| formula | case | method | initial-state Bader charge of As (no core hole) [e] | As Bader charge (core-hole state, incl. hole charge) [e] | extra electrons in the adsorbate's Bader volumes with the core hole relative to the ground state (overestimate of charge transfer) |
|---|---|---|---|---|---|
| hydroxyl-covered monoclinic ZrO₂(1̄11) with a bridging OH density of 4.5 × 10¹⁴ cm⁻² | As atom (bonded to 3 H, and to Zr of the surface) of intact adsorbed AsH3, coverage = 0.75/nm2 | r2SCAN on r2SCAN+rVV10 geometries | 0.70 | 0.56 | 0.15 |